First-principles data

compound, space group, system, functional, remark, formation energy [eV]
orthorhombic Al2B4N3P3, C222, "neutral vacant nitrogen site (next to 2 B), relative to the pure elements, supercell of 48 atoms", revTPSS, doubtful: it includes the strain energy of another functional's geometry, 3.59
ScSb3Se4Te2, P1, "neutral Sb vacancy (site 2 of 3), 30-atom cell, from the pure elements", r2SCAN+D3(BJ), -, 2.27
monoclinic Hg3Zn2Se5 (mercury zinc selenide), Cm, "neutral vacant zinc site (site 1 of 2), relative to the pure elements, supercell of 30 atoms", TM, doubtful: it includes the strain energy of another functional's geometry, 2.44
monoclinic Ga2Se3 (gallium selenide), C2/m, "neutral vacant selenium site (site 1 of 3), gallium-rich, 30 atoms/cell", MACE-MPA-0+D3(BJ) (machine-learned potential), -, 1.52
tetragonal Sr2PtZn7 intermetallic, P-4m2, "neutral xenon at an interstitial site, relative to the pure elements, supercell of 30 atoms", SevenNet-0 (machine-learned potential), -, 5.70
tetragonal VTaC2 (vanadium tantalum carbide), P4mm, "neutral tantalum-on-vanadium antisite defect (site 3 of 3), relative to the pure elements, supercell of 48 atoms", r2SCAN meta-GGA, -, -0.36
triclinic BaAg2SiSTe3, P1, "neutral sulfur-on-silicon antisite defect, relative to the pure elements, supercell of 32 atoms", r2SCAN meta-GGA, doubtful: it includes the strain energy of another functional's geometry, 2.53
tetragonal CaTaNO2, I4/mcm, "neutral calcium-on-tantalum antisite defect, relative to the pure elements, supercell of 40 atoms", DFT (PBEsol), -, 6.36
Ti4Co7Ge3Si3, R3m, "neutral Ti vacancy (12-fold site), 34-atom cell, from the pure elements", r2SCAN meta-GGA, -, 3.04
cubic WCr4Al intermetallic, F-43m, "neutral tungsten-on-chromium antisite defect, relative to the pure elements, supercell of 24 atoms", r2SCAN meta-GGA, -, 0.64
Hf3RhCo2Al3, P31m, "neutral Hf vacancy, 27-atom cell, from the pure elements", PET-OMat-S (machine-learned potential), -, 3.37
tetragonal La2CoCuC (lanthanum cobalt copper carbide), P4/mmm, "neutral vacant cobalt site, relative to the pure elements, supercell of 30 atoms", DFT-LDA, doubtful: it includes the strain energy of another functional's geometry, 3.19
tetragonal LiBrF4, I-4, "neutral vacant fluorine site, relative to the pure elements, supercell of 48 atoms", DFT (PBEsol), -, 2.58
rhombohedral CdSbO3, R3, "neutral vacant antimony site (site 1 of 2), relative to the pure elements, supercell of 30 atoms", HSE06 hybrid DFT, doubtful: it includes the strain energy of another functional's geometry, 2.03
tetragonal Sr2MgZn4Si3 (strontium magnesium zinc silicide), P-4m2, "neutral vacant strontium site, relative to the pure elements, supercell of 30 atoms", r2SCAN+SOC, doubtful: it includes the strain energy of another functional's geometry, 3.20
tetragonal Ti2RhPtCu2Al2, P-4m2, "neutral vacant platinum site, relative to the pure elements, supercell of 32 atoms", r2SCAN+SOC, doubtful: it includes the strain energy of another functional's geometry, 3.35